Computed values

Y5Cu3 (space group P4/mmm) by r²SCAN → resistivity–mean free path product along the worst axis 36.7 ×10⁻¹⁶ Ω m²
Rh5Pt4Ga4 (space group I4/m) by r²SCAN → resistivity–mean free path product along the worst axis 16.4 ×10⁻¹⁶ Ω m²
Mg2Ir2Ge (space group C2/c) by r²SCAN → resistivity–mean free path product along the worst axis 116 ×10⁻¹⁶ Ω m²
Ti4CoNi3 (space group Pmma) by r²SCAN → resistivity–mean free path product along the worst axis 14.6 ×10⁻¹⁶ Ω m², current spin polarisation P -12 %
La6Sb2AsTe3 (space group C2/m) by r2SCAN+rVV10 → resistivity–mean free path product along the worst axis 32.8 ×10⁻¹⁶ Ω m²
Zr2Rh4Ir2B (space group I4/mmm) by r²SCAN → resistivity–mean free path product along the worst axis 11.6 ×10⁻¹⁶ Ω m²
Ca2Pt3 (space group Cmce) by r²SCAN → resistivity–mean free path product along the worst axis 48.2 ×10⁻¹⁶ Ω m²
NaMnI4 (space group C2/m) by r2SCAN+U+rVV10 → resistivity–mean free path product along the worst axis 246 ×10⁻¹⁶ Ω m², current spin polarisation P 97 %
HfTaPd6 (space group P63/mmc) by r²SCAN → resistivity–mean free path product along the worst axis 52.6 ×10⁻¹⁶ Ω m²
CaRhIrGa2 (space group I-4m2) by r²SCAN → resistivity–mean free path product along the worst axis 51.7 ×10⁻¹⁶ Ω m²
Ba2CaPt4Sn3 (space group P-4m2) by r²SCAN → resistivity–mean free path product along the worst axis 30.3 ×10⁻¹⁶ Ω m²
LaAcTh2Sb4 (space group P2/m) by r2SCAN+rVV10 → resistivity–mean free path product along the worst axis 23.7 ×10⁻¹⁶ Ω m²